Calculated properties

HSE06 gives the (112̄0) facet of ordered In₀.₅Ga₁.₅NAs (#160) (5.4 Å film) a theoretical band-gap energy of 1.06 eV.
MS1 gives a neutral V_Ta center in Ta₂WSi₂ (#127) (30-atom cell, from the pure elements) (remark: doubtful: it includes the strain energy of another functional's geometry) an energy of formation of 1.63 eV.
PBEsol gives ZnHfN₂ (#166) a formation energy of -1.02 eV per atom.
PET-OMAD-S (machine-learned potential) gives CsI₂ (#12) a bulk modulus B of 8 GPa.